| Crystal | Symmetry | System | Functional | Remark | Result |
|---|---|---|---|---|---|
| a free-standing (100) film of 6 cation layers cut from monoclinic (P21/c) Hf0.5Zr0.5O2 | - | Hf and Zr in alternate planes, at +3% biaxial strain, bare | one-shot HSE06 on r2SCAN+rVV10 orbitals and geometries | not checked against measurements; the k-mesh can miss a band edge | electron affinity from the bulk CBM, averaged over both surfaces 3.29 eV |
| cubic HfN | Fm-3m, cubic | randomly placed B atoms on N sites, N-site fraction 6%, overall site fraction 2.9/100 | PBEsol | - | atomic RMSD from ideal lattice sites 0.02 Å; largest principal strain against the perfect crystal at equal volume (in any cell, uncertain by up to 2 points) 0.2 % |
| the reaction Al(N(CH3)2)(acac)* → Al(N(CH3)2)* + acac* on Al/Ni-terminated NiAl(110) | - | acac: acetylacetonate | harmonic transition-state theory on rev-vdW-DF2 | this method missed its lab check on barriers | decadic logarithm of the forward rate coefficient in s⁻¹ at 200 °C -4.6; decadic logarithm of the forward rate coefficient in s⁻¹ at 300 °C -1.2; decadic logarithm of the forward rate coefficient in s⁻¹ at 400 °C 1.2; log10 of the reverse rate constant in s⁻¹ at 300 °C, per site at unit coverages 9.7 |
| iPrOH adsorbed on fluorinated α-Al2O3(0001), with 15.3 bridging F per nm² | - | undissociated, 0.73 molecules/nm² | ωB97M-V//r2SCAN+rVV10 | not checked against measurements | adsorbate binding energy Eb (more negative = stronger binding) -0.36 eV |
| Ge | - | O_Ge defect, charge state -1, 1 unpaired electron, off-center O, resembling a vacancy-interstitial pair, phonon-carrier scattering neglected, defect concentration 1×10²⁰ cm⁻³ | HSE06 (partly with r2SCAN force constants) + T-matrix and Boltzmann transport | the same calculation in r2SCAN missed its lab check on dopants that give free carriers; leaves out scattering by the defect's spin or reorientation; from a small supercell, whose images affect the defect strongly; rough, as an atom is too loosely held to be harmonic | avg. phonon-defect scattering rate (ΔM only, f = 0.5 THz) 0.0062 ns⁻¹; avg. phonon-defect scattering rate (ΔM only, f = 1 THz) 0.10 ns⁻¹; avg. phonon-defect scattering rate (ΔM only, f = 1.5 THz) 0.57 ns⁻¹; avg. phonon-defect scattering rate (ΔM only, f = 2 THz) 3.3 ns⁻¹; avg. phonon-defect scattering rate (ΔM only, f = 3 THz) 23 ns⁻¹; avg. phonon-defect scattering rate (ΔM only, f = 4 THz) 40 ns⁻¹ |
| low-density a-InGaZnO4 (ρ = 5.24 g/cm³) | - | O atom (bonded to 1 In, 1 Ga and 1 Zn; 3.18 Å from the defect) at an O vacancy holding one H (charge +1; as H on metal; the missing O was bonded to 2 Ga and 1 Zn; nearest metals Ga at 1.8 Å, Ga at 2.1 Å, Zn at 2.7 Å, In at 3.6 Å and In at 3.9 Å) | LAK on r2SCAN geometries | such values missed their lab check; a learned potential made the glass | C_Q(¹⁷O) 4.83 MHz |
| gas-phase reaction TiF4(NHMe2) → TiF4 + HNMe2 | - | - | a collision-limit estimate on CCSD(T)//PBE0-D3(BJ) | not checked against measurements | log10(k∞,max/s⁻¹) at 200 °C 6.8; log10(k∞,max/s⁻¹) at 300 °C 8.7; log10(k∞,max/s⁻¹) at 400 °C 10.1 |
| m-HfO2 | - | B_i defect, total magnetic moment 0 μB for q = -1 and 1 μB for q = -2 | r²SCAN | one charge is never the lowest (negative U); the host also self-traps holes; such energies were too low in their lab check | vertical transition energy for radiative hole capture, initial charge state -2 2.85 eV |
| non-crystalline SiO2 with 4.1 surface OH groups per square nanometer | - | reaction [C2H2N3]* + Ru(tmm)(CO)3 → [C2H2N3]Ru(tmm)(CO)2* + CO (Ru(tmm)(CO)3 = tricarbonyl(trimethylenemethane)ruthenium) at a full inhibitor layer of 1,2,4-triazole (bound by triazole + OH* → C2H2N3* + H2O; 3.4 per nm²), in-plane cell area 1.45 nm² | HSE06-D3(BJ)//r2SCAN+rVV10 | not checked against measurements; an unconfirmed saddle; one patch of a glass that a learned potential made; the slab has a lower form | saddle-point energy relative to the isolated reactants 1.32 eV; barrier height measured from the adsorbed state 1.93 eV |
| clean Mo(110) | - | inhibitor layer of hexafluoroacetylacetone (enol) (bound by Hhfac → C5HO2F6* + ½ H2), in-plane cell area 1.54 nm² | RPBE//r2SCAN+rVV10 | r2SCAN+rVV10 missed its lab check on layers' densities and losses | stepwise reaction energy per added molecule for a coverage increase from 0 to 0.7 molecules/nm² -1.78 eV; stepwise reaction energy per added molecule for a coverage increase from 0.7 to 1.3 molecules/nm² -1.64 eV; stepwise reaction energy per added molecule for a coverage increase from 1.3 to 2 molecules/nm² -0.98 eV; stepwise reaction energy per added molecule for a coverage increase from 2 to 2.6 molecules/nm² 0.37 eV; stepwise reaction energy per added molecule for a coverage increase from 2.6 to 3.3 molecules/nm² 5.36 eV |
| cubic Cu | Fm-3m, cubic | solute Mo on the (111) surface, unreconstructed stepped (557) surface with 12.4 Å wide terraces and close-packed A-type steps ({100}-type microfacets), one Mo every 7.6 Å along the step direction | RPBE on rescaled PBEsol geometries | not checked against measurements; relaxed with another moment than this method's | step-edge binding energy Eb (most favourable terrace site to most favourable step site, positive for attraction to the step) 0.19 eV; step energy change Δβ per unit length (Mo moved from terrace to step) -25 meV/Å; log10 of the step-to-terrace site occupancy ratio (most stable site of each, dilute Boltzmann estimate at 25 °C) 3.3; log10 of the step-to-terrace site occupancy ratio (most stable site of each, dilute Boltzmann estimate at 200 °C) 2.1; log10 of the step-to-terrace site occupancy ratio (most stable site of each, dilute Boltzmann estimate at 400 °C) 1.4 |
| amorphous In-Zn-O with In:Zn = 1:3 | - | Zn atom (bonded to 5 O; 3.60 Å from the defect) at an O vacancy holding one H (charge +1; as H on metal; the missing O was bonded to 1 In and 3 Zn; nearest metals Zn at 1.9 Å, In at 2.1 Å, Zn at 2.3 Å, Zn at 2.8 Å and Zn at 3.2 Å) | r²SCAN | not checked against measurements; a learned potential made the glass; without the cell's charged background, about 0.2 eV higher per unit of positive charge; with the core hole its sign may differ | initial-state Zn 1s core-level binding energy shift relative to the Zn average in the defect-free film -0.25 eV; initial-state contribution to the Zn 1s binding energy shift, referenced to the same atom with no defect present -0.08 eV |